Calculated properties

Calculations on Ti4NiZn (space group P4/mmm) with PBEsol yield a bulk modulus B_0 of 136 GPa.
With PET-OMAD-S (machine-learned potential), we obtain for ordered KMgAs0.5P0.5 (space group P4mm, no. 99) (superlattice with 1/1 periodicity) a modulus of rigidity (Hill average) of 19.37 GPa, a Young's modulus (Voigt–Reuss–Hill average) of 47.41 GPa, a frequency of the highest optical mode at Γ in the computed cell of 316.4 cm^-1, a Poisson's ratio (Hill) of 0.224, a v_L (polycrystal) of 4.635 km/s and a S-wave velocity of the polycrystalline material of 2.765 km/s.
Calculations on ZrTe2S (space group P21/m, no. 11) with HSE06+D3(BJ) yield a mean atomic volume of 23.7 Å³ per atom.
Calculations on AlLa2CaO (space group P4/mmm, no. 123) with SCAN+rVV10 yield a density of states within about 0.2 eV of the Fermi energy of 0.471 states/eV per atom.
With HSE06, we obtain for Al2Zn3O6 (space group R3m, no. 160) (fixed Zn3Ga2O6 cell) a calculated direct band gap of 3.393 eV.
Calculations on Ta4WRe (space group P4/mmm) with PET-OMat-S (machine-learned potential) yield a formation energy per atom of -0.21 eV atom⁻¹.
Calculations on TiV2Mn3 (space group P4/mmm) with r2SCAN (remark: doubtful) yield a mean atomic volume of 13.3 Å³ per atom.
Calculations on Os3As2 (space group P-3m1, no. 164) with optB88-vdW yield a density of states within about 0.2 eV of the Fermi energy of 0.764 states/eV per atom, a modulus of rigidity (Hill average) of 60.20 GPa, a Young's modulus (Voigt–Reuss–Hill average) of 164.9 GPa, an elastic modulus C11 of 317.4 GPa, an elastic modulus C12 of 202.4 GPa and an elastic modulus C13 of 161.6 GPa.